Simulation summary

Task: estimate the AM05 result for neutral V_P (next to 3 Al and 1 In) in In₂AlPAs₂ (space group No. 156) (48-atom cell, μi = μi(pure element)) (remark: doubtful: it includes the strain energy of another functional's geometry).
Answer: energy of formation 3.08 eV

Task: estimate the HSE06 result for ScAsS₄ (space group No. 82).
Answer: calculated energy gap 2.32 eV

Task: estimate the HSE06 result for the ZrCuGa (112̄0) surface (space group No. 187) (film thickness 10.4 Å).
Answer: calculated energy gap 0.00 eV

Task: estimate the vdW-DF-cx result for Hf2Ti2Mn3Ir (space group Pmmm).
Answer: calculated energy gap 0.00 eV

Q: What does r2SCAN give for Ti₉TaPd₁₇ (space group No. 107)?
A: The unit cell dimension a is 9.679 Å and the lattice constant c is 8.876 Å.

Q: What does r2SCAN give for neutral Nb_Mo in Nb₂MoSe₆ (space group No. 2) (36-atom cell, μi = μi(pure element)) (remark: doubtful: it includes the strain energy of another functional's geometry)?
A: The energy of formation is -0.97 eV.

Task: estimate the vdW-DF-cx result for La3CdAlS7 (space group P63).
Answer: calculated maximum gap around the Fermi energy 2.349 eV and calculated E_LUMO − E_HOMO 2.349 eV

Q: What does PBEsol give for AgInS₂ (silver indium disulfide) (space group No. 160)?
A: The unit cell dimension a is 3.832 Å and the lattice constant c is 20.16 Å.

Q: What does r2SCAN+D3(BJ)-ATM give for In_Ge in V₇Ge (space group No. 200) (site fraction 1/4)?
A: The average DOS within approximately ±0.4 eV of the Fermi level is 1.009 states/eV per atom.

Q: What does r2SCAN give for Mo₃Ti₂S₅Se₅ (space group No. 8)?
A: The average DOS within approximately ±0.4 eV of the Fermi level is 0.367 states/eV per atom.

Q: What does PET-OMAD-S (machine-learned potential) give for ordered Sn₀.₆Ge₀.₄ (space group No. 160)?
A: The bulk elastic modulus is 46 GPa.

Q: What does r2SCAN give for Fe_Si in CdI2-type silicon(IV) sulfide (site fraction 1/9)?
A: The total spin magnetic moment of the cell is 2 μB and the largest local magnetic moment (spin contribution) is 2.012 μB.

Task: estimate the HSE12 result for neutral V_Se (site 4 of 5) in ordered Cd₀.₄Zn₀.₆Se (space group No. 160) (cell size N_atoms = 40).
Answer: calculated maximum gap around the Fermi energy 2.022 eV and calculated E_LUMO − E_HOMO 2.022 eV

Task: estimate the r2SCAN result for AgHg₃BiO₆ (space group No. 167).
Answer: mh* (harmonic average over directions) 1.555 m₀

Task: estimate the SOGGA result for Al substituting for Ge in LaZn2GaGe (space group Cmme) (1 in 6).
Answer: average DOS within approximately ±0.4 eV of the Fermi level 0.258 states/eV per atom

Q: What does r2SCAN give for neutral V_Ti in MgTiPd (space group No. 129) (cell size N_atoms = 54)?
A: The average DOS within approximately ±0.4 eV of the Fermi level is 0.612 states/eV per atom.